PBE+D3 gives a sheet of α-MgCl2 (space group R-3m) (3 layers) an electron affinity χ of 2.43 eV.
PBE predicts that the (10-10) facet of Hg3Cd3S3TeSe2 (space group #157) (thickness t = 19.3 Å) has an electron affinity χ of 4.91 eV.
r2SCAN+rVV10 gives a sheet of SrBiS2F (space group P4/nmm) (2 layers) an electron affinity χ of 4.42 eV.
LDA gives the (11-20) surface of RbLiO (space group P63/mmc) (5.1 Å film) an electron affinity χ of 1.76 eV.
PBEsol predicts that the (11-20) surface of ferroelectric LiTaO3 (space group R3c) (5.1 Å film) has an electron affinity χ of 2.48 eV.
LDA gives the (11-20) facet of ordered Cd0.5Hg0.5Te (space group #156) (thickness t = 11.5 Å) an electron affinity χ of 4.55 eV.
rev-vdW-DF2 gives the (11-20) surface of Hg2Zn3S5 (space group R3m) (7.8 Å film) an electron affinity χ of 4.51 eV.
PBE+D3(BJ) gives the (11-20) surface of MgCdZn2S4 (space group P3m1) (9.8 Å film) an electron affinity χ of 3.67 eV.
PBE predicts that the (11-20) surface of GeSi3 (space group P3m1) (5.8 Å film, hydrogen-capped) has an electron affinity χ of 2.89 eV.
LDA predicts that the (11-20) facet of Cd3SeTe2 (space group #156) (thickness t = 6.7 Å) has an electron affinity χ of 4.11 eV.
LDA gives the (010) facet of AlGaScN3 (space group #44) (thickness t = 6.6 Å) an electron affinity χ of 3.05 eV.
PBE gives the (110) facet of ZnO (space group #216) (thickness t = 8.2 Å) an electron affinity χ of 4.74 eV. Experiment gives ZnO (P63mc) an electron affinity of 4.3 eV.
revPBE+D3(BJ) gives the (100) facet of ordered Ge0.5Si0.5O2 (space group #113) (thickness t = 6.5 Å) an electron affinity χ of 5.20 eV.
PBE+D3(BJ) gives a sheet of BiSbTe3 (space group R3m) (2 layers) (remark: doubtful) an electron affinity χ of 4.41 eV.
r2SCAN gives the (100) facet of rutile GeO2 (space group #136) (thickness t = 17.7 Å) an electron affinity χ of 5.97 eV.
LDA gives a free-standing 2D crystal of ordered In0.75Ga0.25Se0.375S0.625 (remark: doubtful) an electron affinity χ of 4.65 eV.
PBE predicts that the (100) facet of HfCdAs2O8 (space group #119) (thickness t = 6.9 Å) has an electron affinity χ of 4.75 eV.
r2SCAN predicts that a sheet of BiAsSeTe2 (remark: doubtful) has an electron affinity χ of 4.87 eV.
HSE06@PBE gives a sheet of In2O2ClBr (space group Pmm2) (2 layers) (remark: doubtful) an electron affinity χ of 5.10 eV.
PBEsol gives a free-standing 2D crystal of CrOBr an electron affinity χ of 4.68 eV.
PBE0@PBE predicts that the (110) facet of rock-salt NaH (thickness t = 8.5 Å) has an electron affinity χ of 0.87 eV.
HSE06 gives the (100) surface of AlVO4 (space group I-4m2) (7.4 Å film) an electron affinity χ of 6.39 eV.
PBEsol predicts that the (11-20) surface of In2GaAlP4 (space group P3m1) (8.1 Å film) has an electron affinity χ of 3.74 eV.
PBEsol predicts that the (10-10) facet of K2GeF6 (space group #164) (thickness t = 14.6 Å) has an electron affinity χ of 1.38 eV.
revTPSS predicts that the (110) facet of MgO (space group #225) (thickness t = 7.5 Å) has an electron affinity χ of 2.54 eV. In experiments on MgO (Fm-3m), the electron affinity is 1 eV.
LDA predicts that the (11-20) facet of ordered Mg0.5Zn0.5O (space group #187) (thickness t = 3.5 Å) has an electron affinity χ of 3.13 eV.
PBEsol gives the (11-20) facet of ordered AlAs0.5Sb0.5 (space group #156) (thickness t = 6.3 Å) an electron affinity χ of 4.59 eV.
HSEsol predicts that the (100) facet of baddeleyite-type TiO2 (space group #14) (thickness t = 14.1 Å) has an electron affinity χ of 5.00 eV. In experiments on TiO2 (rutile, P42/mnm), the electron affinity is 4 eV.
PBE+U predicts that a free-standing 2D crystal of MnOF (space group #62) (thickness 1 layer) has an electron affinity χ of 7.18 eV.
HSE06@PBE predicts that the (110) facet of SnCs2Br2I4 (space group #44) (thickness t = 13.2 Å) has an electron affinity χ of 4.96 eV.
AM05 gives the (110) facet of zinc-blende Sn0.5Ge0.5 (hydrogen-terminated film, 8.8 Å thick) an electron affinity χ of 3.78 eV.
r2SCAN+D3(BJ) predicts that a (110) slab of GaN (roughly 10 Å in thickness, outermost Ga sites occupied by Al) has an electron affinity χ of 3.46 eV.